Computed values

Na₂ZnS₂ in Ibam, #72 by r²SCAN -> highest polar longitudinal optical phonon frequency 333 cm-1
TiP₃O₉ in Cc, #9 by r2SCAN+U -> energy above the convex hull 0.0 meV/atom, volumetric mass density 2.86 g/cm³
Li₃(TeO₃)(OH) in P2₁/m, #11, electrons as charge carriers by HSE06+SOC -> Seebeck coefficient α for a doping density of 1e+18/cm³ at 600 K -737 μV K⁻¹, Seebeck coefficient α for a doping density of 1e+19/cm³ at 600 K -538 μV K⁻¹, Seebeck coefficient α for a doping density of 1e+20/cm³ at 600 K -341 μV K⁻¹, Seebeck coefficient α for a doping density of 1e+21/cm³ at 600 K -153 μV K⁻¹
HoPd₂Ge₂ in I4/mmm, #139 by r²SCAN -> TCR at 300 K 0.35 % per K, electrical resistivity at 77 K 4.3 μΩ cm, ρ_wire (8 nm, 300 K, best of three axes) 19 μΩ cm, current-weighted carrier mean free path ℓ (300 K) 5.9 nm, Drude relaxation time at 300 K 7.5 fs, electronic thermal conductivity from the Wiedemann–Franz law at 300 K 34 W m⁻¹ K⁻¹